Simulation summary

AlGaNP (P3m1, trigonal), uniaxially strained by +3% along [0001]; LDA; energy relative to the unstrained structure: 9.476 meV atom⁻¹; uniaxial tensile stress (negative in compression): 6.935 GPa
Sn4SeTe3 (P4/mmm, tetragonal), ε_biax = -3% in the (001) plane; LDA; calculated E_g: 0.0 eV
Pt3Ru5 (Pmm2, orthorhombic), +2% axial strain along [100] at fixed cross-section; PBE; density of states N(E) averaged over approximately E_F ± 0.2 eV: 1.215 states/eV per atom; energy relative to the unstrained structure: 7.590 meV atom⁻¹; uniaxial tensile stress (negative in compression): 8.017 GPa
GeSiO4 (C2, monoclinic), ordered C2 structure with 12% unlike-atom pairs; HSE06 (remark: doubtful: the cells may differ in a second way, such as a distortion that only some of them made, so their differences needn't come from the stated change); calculated E_g: 5.4 eV
Ge3Sn3Si2 (Cm, monoclinic), at 3 GPa; PBE; Fermi-level density of states: 0.034 states/eV per atom
Ga2MgZnGe2 (P3m1, trigonal); PET-OMat-S (machine-learned potential); min. optical phonon freq. at Γ (imag. as negative): 60.44 1/cm
indium(II) selenide (InSe) (I4/mcm, tetragonal), uniaxially strained by -1% along [001]; rev-vdW-DF2; volume per atom: 28 Å³ per atom
tin(II) oxide (SnO), 2D form; r2SCAN; ionisation energy: 5.8 eV